When the gas-phase ion-pair formation e⁻ + BMe3(AsH3) → BMe2(AsH3)⁺ + CH3⁻ + e⁻ is calculated with PBE0-D3(BJ)//ωB97X-D3(BJ) (remark: not checked against measurements), the thermochemical threshold energy at 0 K is 9.26 eV. We ran PBE0-D3(BJ)//ωB97X-D3(BJ) on gas-phase IrCl2⁺ production via e⁻ + IrCl2(NH2) → IrCl2⁺ + NH2 + 2e⁻ (remark: not checked against measurements) and found that its thermochemical threshold energy at 0 K is 12.47 eV.